DFT results

* a-SiO<sub>2</sub> (4.1 OH/nm²), gain peak (mostly the antisymmetric Si-O stretch of O bonded to two Si) in the infrared difference spectrum (after less before, reacting groups only, field normal to the surface, 20 cm-1 line width) of the step O-SiHCl2* + H2O → O-SiHCl(OH)* + HCl (earlier: SiHCl3 binds at O-H and loses Cl as HCl), A<sub>cell</sub> = 1.5 nm²: r2SCAN+rVV10 (remark: such values missed their lab check in r2SCAN+rVV10; one small patch, and a learned potential made the glass; the product may have lower forms) harmonic wavenumber 1113 cm-1
* clean Si(111)-2×2 with adatoms, band of the symmetric Si-H stretch of SiH3 bonded to Si (2 modes per cell) at the reacting site after the step Si2H6(g) → SiH3* + SiH3* (at an adatom and the nearest rest atom (bare Si and bare Si)), A<sub>cell</sub> = 1.5 nm²: rev-vdW-DF2 (remark: the product may have lower forms) harmonic wavenumber (intensity-weighted mean) 2125 cm-1
* alpha-aluminium oxide (R-3c), C at the Al position paired with C at the Al position, charge -4, C1 symmetry, local vibrational mode: the highest of 5, shared by the defect's C and C: RPBE at r2SCAN's lattice (remark: its lab check passed, but had no case like this) harmonic wavenumber 1823 cm-1
* monoclinic hafnium dioxide, N at the O position paired with Si at the Hf position, charge +3, at a 3-fold site of O, C1 symmetry, local vibrational mode: the only one: PBEsol at r2SCAN's lattice (remark: its lab check passed, but had no case like this) harmonic wavenumber 999 cm-1
* GaN(10-10), with one F on each top Ga and one H on each top N, band of the N-H stretch of hydrogen-bonded NH bonded to three Ga (6 modes per cell), 1.0 nm² cell: DFT-PBEsol harmonic wavenumber (intensity-weighted mean) 3258 cm-1
* β-Si<sub>3</sub>N<sub>4</sub>(0001) with surface densities of 6.0 nm⁻² for NH<sub>2</sub> and 6.0 nm⁻² for NH, band of the twist of NH2 bonded to two Si (mixed with the Mo-N stretch of N bonded to Mo and Si; one mode per cell) at the reacting site before the step N-MoCl4* + NH3 → N-MoCl3(NH2)* + HCl (earlier: MoCl5 binds at N-H and loses Cl as HCl; one surface proton had also moved), A<sub>cell</sub> = 1.5 nm²: r2SCAN+rVV10 (remark: such values missed their lab check in r2SCAN+rVV10) harmonic wavenumber 1137 cm-1
* gaseous B(OH), name: hydroxoboron: ωB97X-D3(BJ) harmonic wavenumber (mode 1 of 3 in ascending order) 578 cm-1, harmonic wavenumber (mode 2 of 3 in ascending order) 1430 cm-1, harmonic wavenumber (mode 3 of 3 in ascending order) 3860 cm-1
* 4H-silicon carbide (P6<sub>3</sub>mc), interstitial Si, 4H polytype, charge -2, C1 symmetry, local vibrational mode: the highest of 4 found about its light atoms, mostly of atoms other than the defect's Si: PBEsol at r2SCAN's lattice (remark: further local modes may be missing; may lie within the host's longitudinal optical band) harmonic wavenumber 949 cm-1